DFT results

interfacial Si dangling bond with two Si and one O neighbours at SiO₂ on Si₀.₇₅Ge₀.₂₅(001) coherently strained to Si, 0.7 Å into the Si0.75Ge0.25 from interface 2, total charge 0, reaction: Si• + H2O → Si-OH + H
functional: LC-ωPBE
remark: one path at one site in one model; the released atom ends up bonded, not free; an end point may not be fully relaxed; the path dips below its start; not checked against measurements
ΔE = E_final − E_initial: -1.02 eV

intact In–O bond near the amorphous Al₂O₃/amorphous InGaZn₄O₇ interface, 2.0 Å into the amorphous InGaZn4O7 from interface 2, total charge 0, reaction: among the atoms of In-O + HF, a step that breaks In-O, Zn-F, Zn-O, Zn-O, O-H and Al-O and forms In-F, Zn-O, Zn-O, Zn-F, O-Al, Al-O and O-H
functional: HISS
remark: one path at one site in one model; not checked against measurements
ΔE = E_final − E_initial: -0.80 eV

regular Si-N bond near the interface of nitrided SiO2 on 4H-SiC(11-20), 0.8 Å into the 4H-SiC from interface 1, total charge 0, reaction: among the atoms of Si-N + H2O, a step that breaks Si-O and O-H and forms Si-O, Si-O and N-H
functional: HSE06
remark: one path at one site in one model; not checked against measurements
ΔE = E_final − E_initial: 0.53 eV

a Si dangling bond (backed by two O and one Si) near the interface of SiO2 on Si(110), 1.4 Å into the amorphous SiO2 from interface 1, total charge 0, reaction: Si-H → H in one of that atom's back bonds
functional: HSE06
remark: one path at one site in one model; the bonds that change differ from those named; this method missed its lab check
ΔE = E_final − E_initial: 1.78 eV

intact In–O bond near the amorphous Al₂O₃/amorphous InGaZnO₄ interface, 3.3 Å into the amorphous InGaZnO4 from interface 2, total charge 0, reaction: In-O + HF → In-F + H-O
functional: r²SCAN+rVV10
remark: one path at one site in one model; the start was held apart, and is no minimum; the start is hardly a minimum; the path dips below its start; not checked against measurements
ΔE = E_final − E_initial: -0.75 eV

O vacancy near the o-Hf₀.₅Zr₀.₅O₂(100)/a-SiO₂ interface, 1.8 Å into the amorphous SiO2 from interface 1, total charge 0, reaction: Si-Si + a free H atom → Si• + H-Si, or a bridge of H
functional: RPBE
remark: one path at one site in one model; an end point may not be fully relaxed; may include a change elsewhere in the stack; the path dips below its end; not checked against measurements
ΔE = E_final − E_initial: -0.10 eV

Ga dangling bond (two As and one O neighbours) near the interface of Al₂O₃ on Ga-terminated GaAs(001), 0.8 Å into the GaAs from interface 1, the upper cation-terminated (001) face of GaAs against Al2O3, total charge 0, reaction: Ga-H + H′2 → Ga-H′ + HH′
functional: r2SCAN
remark: one path at one site in one model; the start was held apart, and is no minimum; not checked against measurements
ΔE = E_final − E_initial: -1.02 eV

a Ga dangling bond (backed by three N) near the interface of SiO2 on the polar faces of GaN, 0.7 Å into the GaN from interface 1, the Ga face, (0001), of GaN against SiO2, total charge 0, reaction: among the atoms of Ga• + HF, a step that breaks N-Ga, Ga-F and O-H and forms Ga-H, Ga-F and Ga-O
functional: r2SCAN
remark: one path at one site in one model; not checked against measurements
ΔE = E_final − E_initial: 1.19 eV